Calculated properties

[r2SCAN ΔSCF on r2SCAN+rVV10 geometries] surface-hydroxylated m-HfO2(-111) (2.3 OH_t and 2.3 OH_br per nm²), Cl atom (bonded to Si, and to Hf of the surface; Cl-Si 2.30 Å, Cl-surface Hf 2.69 Å) of intact adsorbed SiMeCl3, adsorbed at a surface density of 0.76 × 10¹⁴ per cm² (remark: its lab check passed, but had no case like this; at best metastable, as a reacted form is lower): Cl 2p3/2 binding energy (referenced to the vacuum level of the adsorbate-free surface, calibrated to one measured line) = 204.03 eV
[DFT (r2SCAN)] aluminum nitride (AlN), scandium–nitrogen defect pair (Sc_Al–N_i), lowest-energy configuration for each charge state (remark: not checked against measurements): relaxation volume (charge state +1, electron reservoir at the VBM) = 17.8 Å³, relaxation volume at charge +1, Fermi level at the bottom of the conduction band = 24.5 Å³, rate of change of the formation energy with equibiaxial tensile strain in (001), charge +1, Fermi level at the top of the valence band = -396 meV/%, strain derivative of the defect formation energy for uniaxial stress along [100] (tensile strain positive), charge state +1, EF at the VBM, minimum over defect orientations = -176 meV/%, upper limit over orientations of the formation energy vs. tensile strain slope, uniaxial stress along [100], charge +1, Fermi energy at the valence band edge = -71 meV/%
[r2SCAN on r2SCAN+rVV10 geometries] non-crystalline Ta2O5, reaction Ta-O + H2S → Ta-SH + H-O of one molecule with one Ta-O bond, mean of representative bonds, n = 2 (remark: barely checked against measurements; a learned potential made the glass; probably about 0.2 eV too low, to judge by coupled cluster on molecules; the search is unsure in glasses with a metal; many such bonds gave no path; the molecule may have easier ways to react; at some sites the attacked bond doesn't fully break): energy of the transition state with respect to the separated reactants (free molecule and glass) = 2.80 eV
[r2SCAN+rVV10] β-Si3N4(0001) terminated with 6.0 NH2 and 6.0 NH groups per nm², reaction N-SiHCl2* + NH2 → N-SiCl2* + NH3 (hydrogen abstraction by a radical; following N-H* + SiHCl3 → N-SiHCl2* + HCl; the grafted Si is bonded to one NH of the surface), simulation cell of area 1.50 nm² (remark: not checked against measurements): activation energy from the adsorbed state = 0.08 eV, E(TS) − E(separated reactants) = -0.15 eV, transition-state energy relative to the adsorbed products = 0.92 eV, effective barrier with desorption included (largest climb from any state to a later one along the reaction path) = 0.25 eV
[DFT-PBEsol] OH-terminated α-cristobalite SiO2(101) with 4.9 single Si-OH groups per nm², band of the antisymmetric Ru-C stretch of CH bonded to two C and Ru (mixed with the skeletal bend at CH bonded to two C and Ru; one mode per cell) at the reacting site before the step O-Ru(C5H5)* + HCOOH → O-Ru(O2CH)* + CpH (earlier: RuCp2 binds at O-H and loses Cp as CpH), simulation cell of 1.6 nm²: bond length averaged over the stretching bonds = 2.078 Å
[HSE06 on r2SCAN geometries] amorphous In-Ga-Zn oxide (In:Ga:Zn = 3:2:1), In atom (bonded to 5 O at 2.01 to 2.35 Å), defect-free, quenched sample 4 (remark: such values missed their lab check, which had only other elements; a learned potential made the glass): indium-115 quadrupolar coupling C_Q = 92 MHz
[DFT (r2SCAN)] zirconium (Zr) in P63/mmc, no. 194, cleavage fracture on (10-11) planes, bulk interplanar distance at the cut d = 2.06 Å (remark: r2SCAN probably overstates the clean faces' magnetism): cohesive stress at a rigid separation of 0.15 Å = 7.19 GPa, cohesive stress at a rigid separation of 0.3 Å = 11.7 GPa, cohesive stress at a rigid separation of 0.45 Å = 13.7 GPa, cohesive stress at a rigid separation of 0.6 Å = 14.0 GPa, cohesive stress at a rigid separation of 0.8 Å = 14.7 GPa, cohesive stress at a rigid separation of 0.99 Å = 15.1 GPa
[optB88-vdW//rev-vdW-DF2] the reaction SiHBr* → SiBr* + H* on Si-terminated Mo5Si3(110) (remark: not checked against measurements): ΔE of reaction with adsorbates at infinite separation = -0.18 eV